First-principles data

## Cr3Te2Se2 [C2/m], spins alternating (010) planes
HSE06 results
remark: doubtful: it includes the strain energy of another functional's geometry
energy relative to the ferromagnetic start: 88.05 meV per Cr atom

## LaCrCl2F4 [I4/mmm, #139], antiferromagnetic order between adjacent (001) planes
HSE06 results
remark: doubtful: it includes the strain energy of another functional's geometry
energy relative to the ferromagnetic start: -1.23 meV per Cr atom

## Sr2CrNbO6 [C2/m, #12], antiferromagnetic order between adjacent (010) planes
r2SCAN results
remark: doubtful: it includes the strain energy of another functional's geometry
energy relative to the ferromagnetic start: -19.39 meV per Cr atom

## CsK2Cr3Te6 [C2/m, #12], antiferromagnetic order between adjacent (100) planes
SCAN0 results
remark: doubtful: it includes the strain energy of another functional's geometry
energy relative to the ferromagnetic start: 76.92 meV per Cr atom

## CrPtF6 [P-1, #2], antiferromagnetic order between adjacent (001) planes
HSE06 results
remark: doubtful: it includes the strain energy of another functional's geometry
energy relative to the ferromagnetic start: -15.03 meV per Cr atom

## RbLi2CrO4 [I-42m, #121], without spin polarization
LDA+U results
remark: doubtful: it includes the strain energy of another functional's geometry
energy relative to the ferromagnetic start: 758.5 meV per Cr atom

## YLuCr2O8 [I-4m2, #119], antiferromagnetic order between adjacent (001) planes
optB86b-vdW results
remark: doubtful: it includes the strain energy of another functional's geometry
energy relative to the ferromagnetic start: 34.37 meV per Cr atom

## Hf2Zr2CrN5 [Immm, #71], antiferromagnetic order between adjacent (001) planes
HSE06 results
remark: doubtful: it includes the strain energy of another functional's geometry
energy relative to the ferromagnetic start: 18.98 meV per Cr atom

## RbMgCrCl6 [P312, #149], without spin polarization
PBEsol results
energy relative to the ferromagnetic start: 1846 meV per Cr atom

## Sr2Cr2O5 [Pmmm, #47], without spin polarization
PBEsol results
energy relative to the ferromagnetic start: 209.7 meV per Cr atom

## AgCrF5 [Immm, #71], without spin polarization
LDA results
remark: doubtful: it includes the strain energy of another functional's geometry
energy relative to the ferromagnetic start: 610.9 meV per Cr atom

## RaCrS2 [P4/nmm], spins alternating (110) planes
SCAN results
remark: doubtful: it includes the strain energy of another functional's geometry
energy relative to the ferromagnetic start: 70.69 meV per Cr atom

## ordered CrGaSe0.5S2.5 [Cm, #8], without spin polarization
r2SCAN+rVV10 results
energy relative to the ferromagnetic start: 1988 meV per Cr atom

## BaSrCrNbO6 [F-43m, #216], antiferromagnetic order between adjacent (001) planes
r2SCAN results
remark: doubtful
energy relative to the ferromagnetic start: -31.22 meV per Cr atom

## SrCrF4 [I4/mcm, #140], without spin polarization
PBEsol+U results
remark: doubtful: it includes the strain energy of another functional's geometry
energy relative to the ferromagnetic start: 3890 meV per Cr atom